compound  case  theory  remark  (+1/-1) charge transition level above the VBM of amorphous HfO2 [eV]
interstitial H near the interface of amorphous HfO2 on amorphous SiO2  4.0 Å into the amorphous SiO2 from interface 2, bonded to 1 O at charge +1, bonded to 1 Si at charge -1  HISS  one site in one model; includes a wider rearrangement of the stack; its depth differs with its charge; the same calculation in HSE06 missed its lab check  4.50